Formula  Symmetry  Case  Method  Result
Al$_{2}$Ru  I4/mmm, No. 139  [001] axis strained uniaxially by +2.25%  PET-OMAD-S (machine-learned potential)  average volume per atom 13.8 Å³/atom
SrY$_{3}$Zn$_{2}$  P4/mmm, No. 123  -  revTPSS  DOS within ~0.2 eV of E$_{F}$ 1.448 states/eV per atom
Y2CuTe  R3m  on the lattice of Y2PdTe  PBEsol  DOS within ~0.2 eV of E$_{F}$ 0.832 states/eV per atom; average electron speed at the Fermi level 2.765 10⁵ m/s; direction-averaged ω$_{p}$ 3.058 eV; ab-plane unscreened plasma frequency 2.959 eV; unscreened plasma frequency along c 3.246 eV; directionally averaged resistivity–mean free path product 17.69 10⁻¹⁶ Ω m²
As$_{3}$HfY$_{2}$  P-3m1, No. 164  -  r2SCAN  E$_{form}$ -1.60 eV per atom